{"compound": "bare Cu(111) versus methylated amorphous SiO2 (a model of SiOCH), with 2.8 Si-CH3 and 1.4 OH per nm²", "system": "initial uptake of bis(ethylcyclopentadienyl)ruthenium after the inhibitor benzotriazole (100 Pa; a layer with a one-molecule gap in each cell wherever it stays), precursor at 10 Pa", "method": "transition-state theory on optB88-vdW//r2SCAN+rVV10 (no better than guessing on published processes)", "remark": "r2SCAN+rVV10 missed its lab check on sticking probabilities; first steps on ideal surfaces, not a film's selectivity; one patch of a glass that a learned potential made; the limits are for a further step that takes 1 s or no time; the slab may have a lower form; this approach missed its lab check on selectivity; uptake on Cu(111) may be too high; uptake on SiOCH may be too high", "minimum log10 ratio of the uptake rate on Cu(111) to that on SiOCH at 150 °C": -11.1, "upper limit of log10(R_Cu(111)/R_SiOCH) for uptake at 150 °C": -7.4}